Calculated properties

* thermal ALD of NiSi2 on Si-terminated NiSi2(111) from Ni(PF3)4, then SiH4, doses: 10 Pa for 2 s then 100 Pa for 10 s, with 5 s purges: a mean-field microkinetic model on r²SCAN+rVV10//rev-vdW-DF2 (worse than guessing on published processes) (remark: this model missed its lab check; no growth of NiSi2; that may be false, as this functional puts deposition too far uphill) net growth per cycle of nickel at a deposition temperature of 100 °C 0.00 atoms/nm², net growth per cycle of silicon at a deposition temperature of 100 °C 0.00 atoms/nm², net growth per cycle of nickel at a deposition temperature of 300 °C 0.00 atoms/nm², net growth per cycle of silicon at a deposition temperature of 300 °C 0.00 atoms/nm², net growth per cycle of nickel at a deposition temperature of 400 °C 0.00 atoms/nm², net growth per cycle of silicon at a deposition temperature of 400 °C 0.00 atoms/nm²
* thermal ALD of NiSi on Ni/Si-terminated NiSi(111) from Ni(dmap)2, then SiH2Cl2, doses: 10 Pa for 2 s then 100 Pa for 10 s, with 5 s purges, dmap: 1-dimethylamino-2-propoxide: a mean-field microkinetic model on r²SCAN+rVV10//rev-vdW-DF2 (worse than guessing on published processes) (remark: this model missed its lab check; the precursor already loosens a ligand as it lands; the model has no sink for the precursor's carbon, so any that stays limits growth; saturation is unsure, as dense layers rebuild the surface; no growth of NiSi, with solid SiO2 favoured; that may be false, as this functional puts deposition too far uphill; not yet steady) net growth per cycle of nickel at a deposition temperature of 100 °C 0.00 atoms/nm², net growth per cycle of silicon at a deposition temperature of 100 °C 0.00 atoms/nm²
* thermal ALD of Ni2Si on Ni-terminated δ-Ni2Si(100) (axes b < a < c) from Ni(iPr-amd)2, then SiHCl3, then H2, doses: 10 Pa for 2 s then 100 Pa for 10 s then 100 Pa for 10 s, with 5 s purges, iPr-amd: N,N'-diisopropylacetamidinate: a mean-field microkinetic model on optB88-vdW//rev-vdW-DF2 (worse than guessing on published processes) (remark: this model missed its lab check; growth from the precursor alone may be false; the model has no sink for the precursor's carbon, so any that stays limits growth; unlimited, CVD-like growth from an endless supply of gas, off the film's composition, with solid C favoured) net growth per cycle of nickel at a deposition temperature of 100 °C 330 atoms/nm², net growth per cycle of silicon at a deposition temperature of 100 °C 0.031 atoms/nm², net growth per cycle of nickel at a deposition temperature of 200 °C 40 atoms/nm², net growth per cycle of silicon at a deposition temperature of 200 °C 1.2 atoms/nm², net growth per cycle of nickel at a deposition temperature of 400 °C 2000 atoms/nm², net growth per cycle of silicon at a deposition temperature of 400 °C 97 atoms/nm²